crystal & system & functional & remark & adsorption energy of the intact molecule, negative when bound [eV] \\
\hline
a-HfO$_{2}$ (6.7 OH/nm²) & trimethylindium adsorbed on a full inhibitor layer of aniline (bound by aniline + OH* → C6H6N* + H2O; 4.2 per nm²), less one molecule per cell,, slab cell with a surface area of 1.19 nm² & ωB97M-V//r2SCAN+rVV10 & not checked against measurements; one patch of a glass that a learned potential made & -0.88 \\